Calculated properties

* a-SiO2 surface at a coverage of 4.1 OH/nm², band of the bend of OH bonded to Si (mixed with the motion of the slab's own bonds; the higher in wavenumber of 2 such; one mode per cell) at the reacting site before the step O-H* + Si2Cl6 → O-Si(SiCl3)Cl2* + HCl (SiCl3 = trichlorosilyl), 1.5 nm² cell: r²SCAN+rVV10 (remark: not checked against measurements; one small patch, and a learned potential made the glass; less sure, as it couples to atoms that were held) out-of-plane IR intensity per cell 79 km/mol